PBEsol gives orthorhombic Ru₃Pt in #44 a volume of 13.7 Å3/atom. PBEsol gives orthorhombic Mn₂PtNi₅ in #47 a volume of 11.4 Å3/atom.